First-principles data

Compound  Symmetry  Functional  ε2 at 3 eV excluding the intraband (Drude) term  ε2 at 5 eV excluding the intraband (Drude) term
AsErPt  P63/mmc, no. 194  r²SCAN  12  8.7